Calculated properties

crystal & symmetry & method & result \\
\hline
AlW3O8 & P-1 & HSE & largest unsigned sphere-projected magnetic moment among tungsten sites 0.54 Bohr magnetons \\
MgMn$_{2}$Ge$_{4}$O$_{12}$ & No. 5 & HSE & largest unsigned sphere-projected magnetic moment among manganese sites 3.34 Bohr magnetons \\
C28H26CuN4O6 & P-1 & HSE & largest unsigned sphere-projected magnetic moment among copper sites 0.71 Bohr magnetons \\
NaNb10O18 & P21/c & HSE & largest unsigned sphere-projected magnetic moment among niobium sites 0.19 Bohr magnetons \\
K$_{2}$RaU$_{2}$O$_{7}$ & No. 139 & HSE & largest unsigned sphere-projected magnetic moment among uranium sites 0.82 Bohr magnetons \\
Sr$_{3}$V$_{5}$O$_{12}$ & No. 142 & HSE & largest unsigned sphere-projected magnetic moment among vanadium sites 1.57 Bohr magnetons \\
Ba$_{3}$Sc$_{2}$NbO$_{9}$ & No. 164 & HSE & largest unsigned sphere-projected magnetic moment among oxygen sites 0.29 Bohr magnetons \\
Ba2YBi2 & Ibam & HSE & largest unsigned sphere-projected magnetic moment among yttrium sites 0.34 Bohr magnetons \\
CaLaMnSnO$_{6}$ & No. 1 & HSE & largest unsigned sphere-projected magnetic moment among manganese sites 3.34 Bohr magnetons \\
Pb$_{3}$VBr$_{8}$ & No. 166 & HSE & largest unsigned sphere-projected magnetic moment among vanadium sites 2.63 Bohr magnetons \\
double perovskite Sr$_{2}$MnUO$_{6}$ & - & HSE & largest unsigned sphere-projected magnetic moment among manganese sites 4.23 Bohr magnetons; largest unsigned sphere-projected magnetic moment among uranium sites 0.14 Bohr magnetons \\
Na$_{2}$CuHgCl$_{6}$ & No. 1 & HSE & largest unsigned sphere-projected magnetic moment among copper sites 0.65 Bohr magnetons \\
Gd$_{3}$MoO$_{7}$ & No. 19 & HSE & largest unsigned sphere-projected magnetic moment among gadolinium sites 6.87 Bohr magnetons; largest unsigned sphere-projected magnetic moment among molybdenum sites 0.47 Bohr magnetons \\
C4H4Br2CuN8O6 & P21/c & HSE & largest unsigned sphere-projected magnetic moment among copper sites 0.75 Bohr magnetons \\
La$_{3}$UO$_{7}$ & No. 63 & HSE & largest unsigned sphere-projected magnetic moment among uranium sites 0.87 Bohr magnetons \\
KMo$_{2}$O$_{2}$Cl$_{7}$ & No. 15 & HSE & largest unsigned sphere-projected magnetic moment among molybdenum sites 0.39 Bohr magnetons \\